With PBE0@PBE, we obtain for monoclinic Al3In3P4As2 (Cm, no. 8) a theoretical widest gap near the Fermi level of 2.981 eV and a theoretical gap between filled and empty levels of 2.981 eV. Calculations on ilmenite lithium niobate(10-11) (17.3 Å film) with vdW-DF2 (remark: doubtful: it includes the strain energy of another functional's geometry) yield a surface energy of 0.89 J/m². With PBE+D3, we obtain for chalcopyrite SnMgAs2(110) (8.6 Å film) (remark: doubtful: it includes the strain energy of another functional's geometry) a surface energy of 0.73 J/m². Calculations on the neutral Li(i) defect in monoclinic MnMoO4 (manganese molybdate) (P2/c, no. 13) (24-atom cell) with r2SCAN (remark: not the ground state) yield a largest shift of a host atom of 0.145 Å. Calculations on monoclinic InAl5P2As3Sb (Cm, no. 8) with PBE (remark: doubtful: it includes the strain energy of another functional's geometry) yield an energy of mixing from In6P2As3Sb and Al6P2As3Sb in the Cm structure of 17.05 meV/atom. With r2SCAN, we obtain for a neutral Li interstitial in GeSi2 (P3m1) (24-atom cell) a theoretical widest gap near the Fermi level of 0.778 eV and a theoretical gap between filled and empty levels of 0.000 eV. With PBEsol, we obtain for InAl2Sb3 (Imm2) a theoretical smallest direct gap of 0.799 eV. With PBEsol, we obtain for a sheet of HfSn2Te5Se a density of states within about 0.4 eV of the Fermi level of 0.368 states/eV per atom.